reaction Co(CO)₂(NO)(OH₂)(g) + e⁻ → Co(CO)₂(OH₂)(g) + NO⁻(g) by r²SCAN-D4//ωB97X-D3(BJ) (remark: not checked against measurements) -> 0 K thermochemical limit for the reaction 2.12 eV
gas-phase dissociative ionization e⁻ + MoCl4(PMe3) → MoCl3(PMe3) + Cl⁺ + 2 e⁻ by PBE0-D3(BJ)//ωB97X-D3(BJ) (remark: not checked against measurements; a ground state's spin is unsure) -> 0 K thermochemical limit for the reaction 16.36 eV
gas-phase electron-impact dissociative ionization e + GaOBr → GaBr⁺ + O + 2e by ωB97M-V//ωB97X-D3(BJ) (remark: not checked against measurements) -> 0 K thermochemical limit for the reaction 12.54 eV
the gas-phase dissociative ionization e⁻ + CHF2CF2CH2F → CHF2CF2 + CH2F⁺ + 2 e⁻, parent molecule: 1,1,2,2,3-pentafluoropropane by CCSD(T)//ωB97X-D3(BJ) -> 0 K thermochemical limit for the reaction 13.07 eV